Calculated properties

Crystal	Symmetry	System	Method	Remark	Result
Cs2NaFeBr6	I4/mmm	radium substituting for cesium (RaCs), 1 in 6	MS-B86bl	not the ground state	net spin moment of the cell 14 μB; largest spin moment on one atom 3.918 μB
Na2Ba2UO2S4	P-1	Cl substituting for O, 1 in 6	DFT-PBEsol	-	net spin moment of the cell 1 μB
Li2SiTeO6	R3	neutral lithium monovacancy (VLi) (6-fold site), 70-atom cell	DFT-r2SCAN	-	net spin moment of the cell 1 μB; largest spin moment on one atom 0.092 μB
CsRbLi4Sb2	Pmm2	neutral Sb vacancy (site 2 of 2), 32-atom cell	DFT-PBEsol	doubtful	net spin moment of the cell 0.500 μB; largest spin moment on one atom 0.018 μB